When the Ga_Si–Pt_Si pair in c-elemental silicon (charge 0, spin 1/2, about Cs symmetry, nucleus: Si with 3 Si at 2.34 to 2.36 Å and 1 Ga at 2.39 Å, 4.01 Å from the atom with the most spin) is calculated with DD-PBE0 on HSE06 geometries (remark: the isotropic part lacks core polarization), the ²⁹Si isotropic hyperfine coupling constant is -26.9 MHz and the ²⁹Si dipolar hyperfine coupling T (A∥ = a_iso + 2T) is -5.71 MHz.